First-principles data

the (11$\bar{2}$0) Ni$_2$CuAl$_2$ surface (#160) (thickness t = 8.0 Å) was studied in HSE06, where its calculated VBM–CBM gap equals 0.0 eV.
Within vdW-DF-cx, a neutral Fe-on-I antisite in K2FeO6I (Fm-3m) (40-atom cell, from the pure elements) (remark: not the ground state; doubtful: it includes the strain energy of another functional's geometry) is found to have an E$_{form}$ of -2.8 eV.
Within r2SCAN, the (10$\bar{1}$1) Ni$_2$AuIn$_4$ surface (#166) (thickness t = 3.6 Å) (remark: doubtful) is found to have an electronic DOS in a window of about ±0.2 eV centered on the Fermi energy of 0.454 states/eV per atom.
A neutral Al vacancy ($\mathrm{V_{Al}}$) (site 2 of 4) in TiCoAl$_4$ (#38) (36-atom host supercell, chemical potentials taken from the elemental phases) was studied in PBEsol, where its E$_{form}$ equals 1.7 eV.